| compound | system | functional | remark | result |
|---|---|---|---|---|
| the reaction CH3N(CH3)CH2CHN(CH2)CH3* → CH3N(CH3)CH2CN(CH2)CH3* + H* on Si-terminated NiSi2(111) | - | RPBE//rev-vdW-DF2 | - | forward barrier E_a,fwd, referenced to the adsorbed reactant 1.36 eV |
| InAs (F-43m) with C on 6.25% of the In sites (1.1×10²¹ cm⁻³) | periodic array of neutral dopants, at the undoped r2SCAN+rVV10 lattice, no spin-orbit coupling | TASK on r2SCAN geometries | not checked against measurements; its carriers are neither clearly free nor bound; the conduction band edge is ill-defined | doping-induced shift of the lowest level of the split conduction band edge -0.803 eV; Bloch spectral weight of the lowest-lying level of the split CB edge 66 %; doping-induced energy shift of the second level from the bottom of the split CB edge manifold 1.393 eV; spectral weight of the second-lowest CBM-derived level 30 % |
| reconstructed, initially bare β-Ga₂O₃(010) surface with 5.1 HF/nm² adsorbed | reaction HF(g) → HF(surface, split or whole), 1.37 nm² surface cell | HSE06//r2SCAN+rVV10 | not checked against measurements; a rebuilt layer, which a real surface needn't reach | coverage-averaged reaction energy, 0 → this coverage -1.76 eV; avg. reaction energy, initial coverage 2.9 nm⁻², final coverage as stated -1.43 eV |
| thermal ALD of IrAl on Al/Ir-terminated IrAl(110) from Ir(acac)(CO)2, then Al(CH3)3, then H2 | doses: 10 Pa for 2 s then 100 Pa for 10 s then 100 Pa for 10 s, with 5 s purges, acac: acetylacetonate | a mean-field microkinetic model on r2SCAN+rVV10//rev-vdW-DF2 (worse than guessing on published processes) | this model missed its lab check; growth from the precursor alone may be false; the model has no sink for the precursor's carbon, so any that stays limits growth; no growth of IrAl, with solid Al2O3 favoured; that may be false, as this functional puts deposition too far uphill | net Al GPC at 100 °C 0.00 atoms/nm²; net Ir GPC at 100 °C 0.00 atoms/nm² |
| amorphous indium zinc oxide with an atomic In:Zn ratio of 1:3 | In atom (bonded to 5 O; 2.71 Å from the defect) at interstitial H (charge +1; as a hydroxyl; nearest metals Zn at 2.3 Å, In at 2.7 Å, Zn at 2.7 Å, Zn at 2.8 Å and In at 2.8 Å) | HSE06 on r2SCAN geometries | such values missed their lab check, which had only other elements; a learned potential made the glass | ¹¹⁵In quadrupolar coupling constant C_Q 252 MHz |
| RuO₃* → RuO₂* + O* on Ru(0001) precovered with 7.9 CO/nm² | surface cell area 1.02 nm² | harmonic transition-state theory on optB88-vdW//rev-vdW-DF2 | the same calculation in rev-vdW-DF2 missed its lab check on clean surfaces' barriers | log10 k_fwd (s⁻¹) at 200 °C 13.0; log10 k_fwd (s⁻¹) at 300 °C 13.1; log10 k_fwd (s⁻¹) at 400 °C 13.1; log10 of the reverse rate constant in s⁻¹ at 300 °C, per site at unit coverages 5.6 |
| perovskite BaTiO3 | (110) film clamped to the lattice of SrRuO3, space group Amm2, pseudocubic axes a ≤ b | LDA | not checked against measurements | mean polar off-centring of titanium along the a axis 0.081 Å; average polar displacement of Ti along b 0.081 Å; site-averaged Ti polar displacement δ_c 0.000 Å |
| pristine (100) surface of TiN | (1-ethyl-1,4-cyclohexadiene)(ethylbenzene)ruthenium adsorbed on a full inhibitor layer of butylphosphonic acid (bound by BuPO3H2 → PC4H10O3* + ½ H2; 5.6 per nm²), 10 Pa gas pressure, 1.78 nm² cell | transition-state theory on optB88-vdW//r2SCAN+rVV10 | not checked against measurements; its electronic state is in doubt; with estimated vibrations | log10 θ_mol,eq (fractional, non-reactive) at 250 °C -9.3 |